Computed values

O3ScY (space group P63cm, No. 185), (11-20) face, outermost layer Sc3O6, subsurface Y6O6, from the bulk band edges; DFT-HSE06; CBM depth below vacuum 1.67 eV
GaO4Sb (space group Cmmm, No. 65), (131) face, outermost layer O, subsurface O and GaSb, from the bulk band edges; DFT-r2SCAN; CBM depth below vacuum 5.36 eV
CaGeO8P2 (space group C2/c, No. 15), (100) face, outermost layer a half layer of Ca, subsurface O, from the bulk band edges; DFT-HSE06; CBM depth below vacuum -0.49 eV
quadruple perovskite Cu3Fe4GdO12, (100) face, outermost layer a half layer of O, subsurface a half layer of Fe, a half layer of O and 2 O, from the bulk band edges; r²SCAN+U; CBM depth below vacuum 5.20 eV
Ga3Ru (space group P42/mnm, No. 136), (001) face, outermost layer a half layer of Ga, subsurface RuGa, from the bulk band edges; DFT-r2SCAN; CBM depth below vacuum 3.93 eV
AgInMnTe3 (space group Cm, No. 8), (010) face, outermost layer AgInMnTe3, subsurface AgInMnTe3, from the bulk band edges; DFT-HSE06; CBM depth below vacuum 4.13 eV
BrLuO (space group P4/nmm, No. 129), (001) face, outermost layer Br, subsurface Lu, from the bulk band edges; DFT-HSE06; CBM depth below vacuum 2.37 eV
Ge2O7S (space group Pmn21, No. 31), (010) face, outermost layer O (out of 3 O), subsurface S, 2 O (out of 3 O) and O, from the bulk band edges; DFT-HSE06; CBM depth below vacuum 5.02 eV
Hg3S4Tl2 (space group C2/c, No. 15), (20-1) face, outermost layer S, subsurface Hg and Tl, from the bulk band edges; r²SCAN+rVV10; CBM depth below vacuum 3.96 eV
Cu7O12Y (space group Im-3, No. 204), (110) face, outermost layer a half layer of O, subsurface O, from the bulk band edges; DFT-r2SCAN; CBM depth below vacuum 5.77 eV
Gd2(C3H2O6)3·6H2O (space group R32, No. 155), (01-12) face, outermost layer O (out of HO), subsurface C, H (out of HO) and CHO, from the bulk band edges; DFT-HSE06; CBM depth below vacuum 2.36 eV
K2SnCl4·H2O (space group Pnma, No. 62), (001) face, outermost layer a half layer of Cl, subsurface H (out of HO), Sn, O (out of HO), H, a half layer of Cl, 2 K, 2 Cl, 2 Cl, 2 K, 2 Cl, H, HO, Sn, Sn, HO, H, 2 Cl and 2 K, from the bulk band edges; DFT-r2SCAN; CBM depth below vacuum 2.08 eV
Gd3O24Y13 (space group C2, No. 5), (001) face, outermost layer YO3, subsurface 2 Y, from the bulk band edges; DFT-r2SCAN; CBM depth below vacuum 0.56 eV
orthorhombic CaO3Pb, (010) face, outermost layer O, subsurface Pb, from the bulk band edges; DFT-HSE06; CBM depth below vacuum 4.99 eV
LaS3Y (space group P21/m, No. 11), (001) face, outermost layer La, subsurface S, from the bulk band edges; DFT-r2SCAN; CBM depth below vacuum 3.70 eV
Bi2O7Y2 (space group P21, No. 4), (001) face, outermost layer O, subsurface Bi, from the bulk band edges; DFT-r2SCAN; CBM depth below vacuum 4.25 eV
thoreaulite (O6SnTa2), (001) face, outermost layer O, subsurface O and O, from the bulk band edges; DFT-r2SCAN; CBM depth below vacuum 4.20 eV
Al7Bi4CoO18 (space group P2, No. 3), (001) face, outermost layer Bi (out of BiAl), subsurface 2 O, Al (out of BiAl), O, O and Al2O, from the bulk band edges; DFT-HSE06; CBM depth below vacuum 2.44 eV
C6H16Ag2Cl4N2 (space group P21/c), (10-2) surface, ending in 2 H (out of 3 H) over C, H (out of 3 H) and Cl, from the bulk band edges; DFT-HSE06; CBM depth below vacuum 2.38 eV
B2MnO6Zr (space group R-3, No. 148), (0001) face, outermost layer a half layer of Mn, subsurface BO3, from the bulk band edges; DFT-HSE06; CBM depth below vacuum 0.92 eV
Pt3Rb2S4 (space group Fmmm, No. 69), (001) face, outermost layer Rb, subsurface 2 S, from the bulk band edges; DFT-HSE06; CBM depth below vacuum 1.57 eV
Ag2Cr2GeS6 (space group C2/m, No. 12), (010) face, outermost layer a half layer of GeS2, subsurface AgCr, from the bulk band edges; DFT-HSE06; CBM depth below vacuum 4.69 eV
Cd2SeS (space group I-42d), (110) surface, ending in Cd2SeS over Cd2SeS, from the bulk band edges; DFT-HSE06; CBM depth below vacuum 4.66 eV
ordered AgIn0.5Ga0.5Te2 (space group I-4, No. 82), (101) face, outermost layer Ag, subsurface Te and Ag, from the bulk band edges; r²SCAN+rVV10; CBM depth below vacuum 4.40 eV